Calculated properties

When Sb_Sn in ordered Sn0.2Ge0.8 [C2/m, monoclinic] (1/6 substitution) is calculated with DFT-PBEsol, the ΔE_sub is 0.28 eV.
When As_C (site 1 of 3) in boron carbide (B4C) [Cm, monoclinic] (1/12 substitution) is calculated with vdW-DF-cx (remark: doubtful: it includes the strain energy of another functional's geometry), the ΔE_sub is 4.05 eV.